DFT results

compound & space group & system & method & share of the lattice thermal conductivity that is tunnelling between modes at 300 K by the Boltzmann equation in HSE06, with one element's mass changed [%] & share of the heat-carrying phonons' scattering that is by four-phonon collisions at 300 K by the Boltzmann equation in HSE06, with one element's mass changed [%] & free path beyond which half of the heat is carried at 300 K by the Boltzmann equation in HSE06, with one element's mass changed [nm] & lattice thermal conductivity along a at 300 K by the Boltzmann equation in HSE06, with one element's mass changed [W/(m K)] & lattice thermal conductivity along b at 300 K by the Boltzmann equation in HSE06, with one element's mass changed [W/(m K)] & lattice thermal conductivity along c at 300 K by the Boltzmann equation in HSE06, with one element's mass changed [W/(m K)] \\
\hline
monoclinic SrPbO₂ (strontium lead oxide) & P2₁/m & temperature: 300, mass of: Pb, mass: 87.6 & Boltzmann equation in the hybrid HSE06+D3, with Pb's mass set to 87.6 & 3.64 & 5.0 & 25.5 & 5.25 & 8.71 & 1.92 \\